DFT results

When B2 Co2 Zr1 (space group I4/mmm, no. 139) is calculated with r²SCAN, the small-sphere absorption in water over the 400–700 nm range is 19 μm²/μm³ and the small-sphere absorption in water over the 700–1350 nm range is 4.3 μm²/μm³.